DFT results

PET-OMat-S (machine-learned potential) predicts that AlTaN2 in #156 has a GH of 99.37 GPa, a Young's modulus (Voigt–Reuss–Hill average) of 258.6 GPa, a stiffness matrix element C11 of 341.4 GPa, a stiffness matrix element C12 of 188.0 GPa, a stiffness matrix element C13 of 105.5 GPa and a stiffness matrix element C33 of 475.6 GPa.
PET-OMat-S (machine-learned potential) gives Sc4CS3 in I4/mmm a GH of 69.03 GPa, a Young's modulus (Voigt–Reuss–Hill average) of 169.2 GPa, a stiffness matrix element C11 of 248.2 GPa, a stiffness matrix element C12 of 37.76 GPa, a stiffness matrix element C13 of 39.58 GPa and a stiffness matrix element C33 of 199.5 GPa.
PET-OMAD-S+D3(BJ) (machine-learned potential) gives SrBaH2Br4 in #6 a GH of 10.45 GPa, a Young's modulus (Voigt–Reuss–Hill average) of 27.42 GPa, a highest zone-center phonon frequency of the computed cell of 4074 cm⁻¹, a mixing enthalpy with respect to Pm BaHBr2 and Pm SrHBr2 of -0.997 meV per atom, a ν_VRH of 0.312 and a longitudinal sound speed in the polycrystalline material of 2.945 km/s.
PET-OMAD-S (machine-learned potential) predicts that TiAu3NaTe4 in #215 has a GH of 5.57 GPa, a Young's modulus (Voigt–Reuss–Hill average) of 15.90 GPa, a stiffness matrix element C11 of 48.62 GPa, a stiffness matrix element C12 of 29.60 GPa, a stiffness matrix element C44 of 3.84 GPa and a ν_VRH of 0.426.